Computed values

compound	symmetry	theory	inverse screening length [Å⁻¹]
Ba2CuO2Br	R-3m	a fit to the RPA's screening (on r²SCAN's bands)	1.22